{"compound": "VInPb2O6", "space_group": "P4/mmm, no. 123", "method": "PBEsol", "volume [Å³ per atom]": 12.9}